Q: What does r2SCAN meta-GGA give for SrBi3Ru4O14 (space group C2)?
A: The distance between the nearest ruthenium and oxygen atoms is 1.96 Å, the distance between the nearest bismuth and oxygen atoms is 2.22 Å and the distance between the nearest strontium and oxygen atoms is 2.33 Å.

Q: What does r2SCAN+rVV10 give for antimony pentafluoride (SbF5) (space group C2/c)?
A: The computed direct band gap with SOC is 4.92 eV.